r2SCAN meta-GGA gives an O atom (bonded to 1 Ga and 3 Zn; 3.07 Å from the defect) at interstitial H (charge -1; as a hydroxyl; nearest metals Ga at 2.6 Å, Ga at 2.6 Å, Zn at 3.1 Å, Zn at 3.1 Å and Zn at 3.2 Å) in amorphous InGaZnO4 (cooled at 3 K/ps) (remark: such values missed their lab check; a learned potential made the glass; metals trap two of the electrons, and in HSE06 such forms are almost never as stable as charge +1; includes a lasting rearrangement of the glass) an oxygen-17 quadrupolar coupling C_Q of -2.29 MHz and an EFG asymmetry parameter η of 0.47.